First-principles data

- Mg<sub>5</sub>HfAg<sub>4</sub> in P4/mmm, neutral silver vacancy defect (12-fold site), 40-atom cell, chemical potentials of the pure elements: DFT (r2SCAN) E<sub>f</sub> 0.89 eV
- In5AlN5As in P1, neutral O interstitial, 24-atom cell, from the pure elements: DFT (r2SCAN) E<sub>f</sub> -0.59 eV
- InSb5Te9 in P3m1, neutral Te vacancy (site 3 of 9), 45-atom cell, from the pure elements: DFT (LDA) (remark: doubtful: it includes the strain energy of another functional's geometry) E<sub>f</sub> 1.97 eV
- Hf<sub>6</sub>CN<sub>2</sub> in P-31m, neutral interstitial hydrogen atom, 27-atom cell, chemical potentials of the pure elements: DFT (PBEsol) E<sub>f</sub> -1.18 eV
- LiH<sub>2</sub>SeI in Pmma, neutral native lithium interstitial, 40-atom cell, chemical potentials of the pure elements: DFT (PBEsol) E<sub>f</sub> -0.33 eV
- CuRhSiS<sub>4</sub> in Imma, neutral rhodium vacancy defect, 56-atom cell, chemical potentials of the pure elements: DFT (PBEsol) E<sub>f</sub> 3.87 eV
- YB in Cmcm, neutral Y vacancy, 36-atom cell, B-rich: PET-MAD-S 1.6 (machine-learned potential) E<sub>f</sub> 1.62 eV
- Mg<sub>6</sub>LaSc in P4/mmm, neutral magnesium vacancy defect (next to 2 La, 10 Mg and 2 Sc), 32-atom cell, chemical potentials of the pure elements: DFT (PBEsol) E<sub>f</sub> 1.12 eV
- GaAl<sub>3</sub>N<sub>2</sub>As<sub>2</sub> in P3m1, neutral arsenic-on-gallium antisite defect, 32-atom cell, chemical potentials of the pure elements: PET-OMat-S (machine-learned potential) E<sub>f</sub> 2.08 eV
- LaInO3 in P21/m, neutral O vacancy (site 1 of 3), 30-atom cell, from the pure elements: MACE-MPA-0 (machine-learned potential) E<sub>f</sub> 3.78 eV
- TaMo<sub>15</sub> in Pm-3m, neutral molybdenum vacancy defect (site 3 of 4), 32-atom supercell, Ta-rich conditions: r2SCAN+SOC (remark: doubtful: it includes the strain energy of another functional's geometry) E<sub>f</sub> 3.47 eV
- CuTe<sub>2</sub>Se<sub>2</sub> in P-1, neutral interstitial hydrogen atom, 30-atom cell, chemical potentials of the pure elements: hybrid DFT (HSE06) (remark: doubtful: it includes the strain energy of another functional's geometry) E<sub>f</sub> 0.19 eV
- Ba<sub>2</sub>RuN<sub>2</sub> in I4/mmm, neutral ruthenium vacancy defect, 25-atom cell, chemical potentials of the pure elements: hybrid DFT (HSE06) (remark: doubtful: it includes the strain energy of another functional's geometry) E<sub>f</sub> 3.20 eV
- W<sub>3</sub>MoSe<sub>5</sub>Te<sub>3</sub> in P1, neutral selenium-on-tellurium antisite defect (next to 3 W), 24-atom cell, chemical potentials of the pure elements: MS2 (remark: doubtful: it includes the strain energy of another functional's geometry) E<sub>f</sub> -0.66 eV
- Ba<sub>2</sub>Ca<sub>2</sub>As<sub>2</sub>O in I4/mmm, neutral arsenic vacancy defect, 35-atom cell, chemical potentials of the pure elements: SevenNet-l3i5+D3(BJ) (machine-learned potential) E<sub>f</sub> 3.11 eV
- Sr2CuP2O8 in C2/m, neutral O vacancy (site 1 of 3), 26-atom cell, from the pure elements: SevenNet-0+D3(BJ) (machine-learned potential) (remark: not the ground state) E<sub>f</sub> 4.62 eV
- Rh<sub>2</sub>InP in Pmmn, neutral rhodium-on-indium antisite defect, 32-atom cell, chemical potentials of the pure elements: DFT (r2SCAN) E<sub>f</sub> 2.36 eV
- RhAsP in P1, neutral interstitial hydrogen atom, 36-atom cell, chemical potentials of the pure elements: PET-MAD-S 1.6 (machine-learned potential) E<sub>f</sub> 0.76 eV
- La<sub>2</sub>Pd<sub>4</sub>InAl<sub>3</sub> in C222, neutral palladium-on-aluminum antisite defect (4-fold site), 30-atom cell, chemical potentials of the pure elements: r2SCAN+SOC (remark: doubtful: it includes the strain energy of another functional's geometry) E<sub>f</sub> 0.25 eV
- CaCoCuGe2 in I-4m2, neutral Ge-on-Cu antisite, 25-atom cell, from the pure elements: BEEF-vdW (remark: doubtful: it includes the strain energy of another functional's geometry) E<sub>f</sub> 1.00 eV
- Zr<sub>6</sub>IrSb<sub>2</sub> in P31m, neutral antimony vacancy defect, 27-atom cell, chemical potentials of the pure elements: DFT (LDA) (remark: doubtful: it includes the strain energy of another functional's geometry) E<sub>f</sub> 4.78 eV
- Co<sub>2</sub>AuAgSn<sub>4</sub> in P2/m, neutral cobalt-on-tin antisite defect (next to 2 Ag, 1 Au, 3 Co and 3 Sn), 32-atom cell, chemical potentials of the pure elements: r2SCAN+rVV10 (remark: doubtful: it includes the strain energy of another functional's geometry) E<sub>f</sub> 1.55 eV
- WN in Pm-3m, neutral H interstitial, 48-atom cell, N-rich: DFT (PBEsol) E<sub>f</sub> 0.43 eV
- La3ZnO6 in Cmc21, neutral La vacancy (site 1 of 2), 40-atom cell, from the pure elements: optB88-vdW (remark: doubtful: it includes the strain energy of another functional's geometry) E<sub>f</sub> 13.37 eV
- YbCuPbSe3 in Cmcm, neutral H interstitial, 36-atom cell, from the pure elements: DFT (r2SCAN) (remark: doubtful) E<sub>f</sub> 0.35 eV
- Pb<sub>6</sub>STe<sub>5</sub> in P-1, neutral sulfur-on-tellurium antisite defect (site 3 of 3), 24-atom cell, chemical potentials of the pure elements: SCAN+rVV10 (remark: doubtful: it includes the strain energy of another functional's geometry) E<sub>f</sub> -0.30 eV
- Ag<sub>3</sub>Cu<sub>4</sub> in P1, neutral silver vacancy defect (next to 5 Ag and 7 Cu), 35-atom supercell, Cu-rich conditions: hybrid DFT (HSE06) (remark: doubtful: it includes the strain energy of another functional's geometry) E<sub>f</sub> 1.03 eV
- Ba<sub>2</sub>GaTe<sub>4</sub> in P2<sub>1</sub>/m, neutral interstitial hydrogen atom, 28-atom cell, chemical potentials of the pure elements: MS0 (remark: doubtful: it includes the strain energy of another functional's geometry) E<sub>f</sub> 0.98 eV
- Pb<sub>7</sub>F<sub>12</sub>Cl<sub>2</sub> in P-6, neutral fluorine vacancy defect (7-fold site), 42-atom cell, chemical potentials of the pure elements: DFT (PBEsol) E<sub>f</sub> 4.86 eV
- La2PdZn in P21/m, neutral Zn vacancy, 32-atom cell, from the pure elements: DFT (PBEsol) E<sub>f</sub> 0.92 eV
- AgCuS<sub>6</sub> in P-1, neutral silver-on-copper antisite defect, 32-atom cell, chemical potentials of the pure elements: DFT (r2SCAN) (remark: doubtful: it includes the strain energy of another functional's geometry) E<sub>f</sub> 0.45 eV
- TiV<sub>2</sub>WSi<sub>8</sub> in P2, neutral silicon vacancy defect (site 1 of 8), 36-atom cell, chemical potentials of the pure elements: PET-OMAD-S (machine-learned potential) E<sub>f</sub> 1.85 eV